DFT results

Calculations on Ni substituting for Ru at the Σ5 (210)[001] symmetric tilt grain boundary in CsCl-type RuAl (one solute atom per 1.19 nm²) with RPBE (remark: not checked against measurements) yield a min E_seg vs. substitutional solute in bulk RuAl (E_seg < 0: segregation favored) of 0.09 eV.